1. CrMoAu10 (C2/m): DFT-LDA (remark: doubtful: it includes the strain energy of another functional's geometry) CrAu5–MoAu5 mixing energy (C2/m endmembers as reference) 9.247 meV/atom